CrF6MnTl2 in I4/mmm
functional: r²SCAN+U
conduction-band effective mass parallel to the ab plane: 0.40 m₀
me* along c: 0.77 m₀

BrO3RbU in P21/m
functional: DFT (r2SCAN)
electron effective mass along the b axis: 7.5 m₀

stannite copper manganese tin sulfide
functional: DFT (r2SCAN)
conduction-band effective mass parallel to the ab plane: 0.25 m₀
me* along c: 0.26 m₀

Ba2O8Ru3 in C2/m
functional: DFT (r2SCAN)
me* along c: 4.0 m₀
electron effective mass along the b axis: 30 m₀

Na2MgH4 in I41/acd
functional: DFT (r2SCAN)
conduction-band effective mass parallel to the ab plane: 0.57 m₀
me* along c: 0.76 m₀

KOsH2Br8 in P-1
functional: r²SCAN+rVV10
electron effective mass me* at 19° to [1−10]: 6.3 m₀
electron effective mass me* at 20° to [110]: 13 m₀
effective electron mass at 10° to the c direction: 30 m₀

loellingite iron diarsenide
functional: DFT (r2SCAN)
electron effective mass me* along the a direction: 1.1 m₀
me* along c: 1.1 m₀
electron effective mass along the b axis: 3.0 m₀

MgAl2O4 in R3m
functional: DFT (r2SCAN)
conduction-band effective mass parallel to the ab plane: 0.41 m₀
me* along c: 0.38 m₀

Cr2O6SnZn in R3
functional: r²SCAN+U
conduction-band effective mass parallel to the ab plane: 1.6 m₀
me* along c: 2.3 m₀

AsOF in P21/c
functional: r²SCAN+rVV10
electron effective mass at 10° from c*: 0.46 m₀
electron effective mass me* at 10° from a: 2.3 m₀
electron effective mass along the b axis: 5.8 m₀

SrTe3O8 in C2/c
functional: DFT (r2SCAN)
me* (10° from a*): 0.35 m₀
effective electron mass at 10° to the c direction: 0.88 m₀
electron effective mass along the b axis: 1.1 m₀

Cs3Sb2(NO3)3F6 in C2/c
functional: DFT (r2SCAN)
effective electron mass at 2° to the c direction: 2.2 m₀
electron effective mass along the b axis: 6.6 m₀
me* (2° from a*): 30 m₀

C16H48Si8 in P-1
functional: r²SCAN+rVV10
electron effective mass at 12° from c*: 9.2 m₀
electron effective mass me* at 11° from a: 18 m₀
electron effective mass at 15° from the normal to the ac plane: 34 m₀

Ca5MnN5 in Pbcm
functional: DFT (r2SCAN)
me* along c: 1.2 m₀
electron effective mass me* along the a direction: 2.2 m₀
electron effective mass along the b axis: 6.6 m₀

GeK2O2 in P-1
functional: DFT (r2SCAN)
electron effective mass me* at 7° to [1−1−1]: 0.58 m₀
electron effective mass me* at 19° to [1−11]: 1.3 m₀
electron effective mass me* at 19° to [11−1]: 2.5 m₀

AgBaS3Sc in Cmcm
functional: DFT (r2SCAN)
electron effective mass me* along the a direction: 0.51 m₀
electron effective mass along the b axis: 1.8 m₀
me* along c: 1.9 m₀